Simulation summary

Calculations on a free-standing [100] nanowire (d = 2.33 nm) of cubic nickel monoaluminide (NiAl) [Pm-3m, No. 221] (104 atoms per repeat, as Al52Ni52) with PBEsol on rescaled r2SCAN geometries (remark: this method missed its lab check on elements' work functions) yield a work function Φ of 4.46 eV.
Calculations on a free-standing 1.07 nm thick (100) film of Al2Sc [Fd-3m] (11 atomic layers, both faces Al-terminated) with PBEsol on rescaled r2SCAN geometries (remark: this method missed its lab check on elements' work functions) yield a work function Φ of 4.28 eV.